First-principles data

crystal, space group, system, theory, result
Ga5P2As3, R3m, +1.5% uniaxial strain along [11-20], PET-OMAD-S+D3(BJ) (machine-learned potential), "energy relative to the unstrained cell 1.458 meV/atom; uniaxial stress, positive in tension 1.519 GPa"
PbSn2C3, P3m1, -2% uniaxial strain along [0001], PBE+D3, "energy relative to the unstrained cell 5.306 meV/atom; uniaxial stress, positive in tension -5.008 GPa"
SiO₂, C2/c, +1.6% (010) biaxial strain, non-SCC DFTB (tight binding), "energy relative to the unstrained cell 2.225 meV/atom; mean in-plane stress, positive in tension 1.583 GPa"
TiVO₄, Cmmm, "under biaxial strain of +2.4% in the (100) plane, other dimensions fixed", PET-OMat-S (machine-learned potential), "energy relative to the unstrained cell 20.79 meV/atom; mean in-plane stress, positive in tension 12.37 GPa"